TiHfCN (space group P4/mmm), (110) facet, 6.7 Å film by PBEsol => electronic density of states near the Fermi level (within about 0.2 eV) 0.274 states/eV per atom
MgLuLi2 (space group Fm-3m) by WC => electronic density of states near the Fermi level (within about 0.2 eV) 1.138 states/eV per atom, average Fermi velocity 3.081 10⁵ m/s
Ni2GeSi, (100) film, about 9 Å thick, with V for the outermost Ge by PBEsol => electronic density of states near the Fermi level (within about 0.2 eV) 0.706 states/eV per atom, spin polarisation near the Fermi level 44.47 %, maximum local spin moment 1.505 μB
TaS2 (tantalum disulfide) (space group R-3m), free-standing 2D crystal, 2 layers by PBE => electronic density of states near the Fermi level (within about 0.2 eV) 0.472 states/eV per atom
Ba2N (dibarium nitride) (space group R-3m), (11-20) facet, 5.9 Å film by PBEsol => electronic density of states near the Fermi level (within about 0.2 eV) 0.624 states/eV per atom
MoAlB MAB phase by MS2 => electronic density of states near the Fermi level (within about 0.2 eV) 0.224 states/eV per atom
CaHfPt2 (space group Amm2), (010) facet, 5.1 Å film by PBEsol => electronic density of states near the Fermi level (within about 0.2 eV) 0.568 states/eV per atom
RhPt (space group R-3m), (11-20) facet, 9.5 Å film by PBE => electronic density of states near the Fermi level (within about 0.2 eV) 1.796 states/eV per atom
Sn4As3 (space group R-3m), (10-11) facet, 7.2 Å film by PBE => electronic density of states near the Fermi level (within about 0.2 eV) 0.296 states/eV per atom
Li2AgSn2 (space group I41/amd), (001) surface, 19.8 Å film by PBE => electronic density of states near the Fermi level (within about 0.2 eV) 0.378 states/eV per atom
PdPb4 (space group Ccce), (110) surface, 11.8 Å film by PBEsol (remark: doubtful) => electronic density of states near the Fermi level (within about 0.2 eV) 0.451 states/eV per atom
NiSi (nickel monosilicide), slab cut parallel to the (001) plane, about 8 Å thick by PBE (remark: doubtful) => electronic density of states near the Fermi level (within about 0.2 eV) 0.504 states/eV per atom